Task: estimate the r2SCAN+rVV10 result for the band of the antisymmetric deformation of CH3 bonded to C (mixed with the bend of CH bonded to two C and Ru; 3 modes per cell) at the reacting site before the step O-H* + O-Ru(EtCp)* → (O)2Ru* + EtCpH (earlier: Ru(EtCp)(dmpd) binds at O-H and loses dmpd as Hdmpd; dmpd = 2,4-dimethylpentadienyl) on a-SiO2 terminated by OH at an areal density of 4.1 nm⁻² (cell area 1.5 nm²) (remark: such values missed their lab check in r2SCAN+rVV10; one small patch, and a learned potential made the glass).
Answer: harmonic wavenumber (intensity-weighted mean) 1490 cm-1 and harmonic wavenumber with D in place of H 1246 cm-1